Computed values

Task: estimate the HSE06+rVV10 on r2SCAN+rVV10 geometries result for one Ta adatom on freestanding perfect h-BN monolayer with the in-plane lattice expanded by 6% biaxially (remark: the same calculation in r2SCAN+rVV10 missed its lab check).
Answer: E_bind at the most favourable binding site, free-atom reference, positive when bound 1.26 eV and transition-state energy relative to the isolated atom, for passage through the sheet 0.41 eV